First-principles data

formula  functional  minimum adsorbate–surface Ti–Si distance [Å]  shortest Ti(adsorbate)–Ti(surface) bond length [Å]  minimum adsorbate–surface N–Ti distance [Å]  minimum adsorbate–surface Cl–Ti distance [Å]  Ti–N bond length in the adsorbate [Å]  C–N bond length in the adsorbate [Å]
Ti(N(CH3)2)Cl adsorbed on Si/Ti-terminated C54-TiSi2(131) (axes a < b < c)  rev-vdW-DF2  2.51  2.86  2.13  2.47  2.06  1.48